Task: estimate the HSE06 result for cubic CdSe₈Zn₇ in F-43m.
Answer: atomic volume 24 A^3/atom

Task: estimate the r2SCAN result for cubic BaO₃Sc in Pm-3m.
Answer: atomic volume 15 A^3/atom

Q: What does r2SCAN give for tetragonal AuTa in P4/mmm?
A: The atomic volume is 17 A^3/atom.

Q: What does r2SCAN give for rhombohedral magnesium zirconate (MgZrO₃) in R3c?
A: The atomic volume is 11 A^3/atom.